Simulation summary

LDA on r2SCAN+rVV10 geometries gives a freestanding ZrO2 membrane with (001) faces and 6 cation layers, derived from the polar oIII polymorph (Pca2_1) (polar axis ∥ c, H2O coverage of 1 per 27 Å² cell on each face, face signs from as-cut P) (remark: not checked against measurements; the film left that phase as it relaxed, and what it became depends on the search) a slab energy in excess of the bulk crystal and free H2O at 0 K, divided by the total area of both surfaces of 0.445 J m-2 and a ΔE vs. bulk m-phase (P21/c) and free H2O at 0 K of 163.5 meV per cation.
one-shot HSE06 on r2SCAN+rVV10 orbitals and geometries predicts that a substrate-free HfO2 film 3 cation layers thick, cut parallel to the (-101) plane of the monoclinic P21/c crystal (pristine surface) (remark: not checked against measurements; the film left that phase as it relaxed, and what it became depends on the search) has a slab energy in excess of the bulk crystal divided by the total area of both surfaces of 1.289 J m-2 and an energy measured from that of the bulk P21/c monoclinic structure of 930.1 meV per cation.
r2SCAN+rVV10 gives a freestanding Hf0.5Zr0.5O2 membrane with (101) faces and 8 cation layers, derived from the polar oIII polymorph (Pca2_1) (c is the polar axis, cation planes alternate between Hf and Zr, in-plane strain +1.5% (biaxial), nothing adsorbed) (remark: not checked against measurements; includes the effect of the field from its faces' net charge; it may have no barrier to the lower form; only metastable) a slab excess energy over the equally strained bulk, divided by the combined area of both faces of 2.099 J m-2, an energy relative to the unstrained bulk monoclinic (P21/c) phase of 676.7 meV per cation and an E − E_min (E_min: lowest energy found for this film) of 53 meV per cation.